Simulation summary

## amorphous hydrogenated silicon nitride (SiN:H) with 20 atomic percent hydrogen (simulation cell Si44N62H26), reaction Si-N + HBr → Si-Br + H-N of one molecule with one Si-N bond, at one 1.79 Å bond picked for a low transition state, with the attacked Si bonded to 1 H and 3 N, and the leaving N to 1 H and 2 Si at angles of 119° and 126° to the bond, in the product
r2SCAN+rVV10 results
remark: the glass is a bond-switching model; the molecule falls apart with no barrier; the attacked bond doesn't fully break
distance from the attacked Si to the leaving N: 2.14 Å
distance from the attacked Si to the molecule's Br: 2.51 Å
distance from the molecule's Br to the transferred H: 2.60 Å
distance from the leaving N to the transferred H: 1.03 Å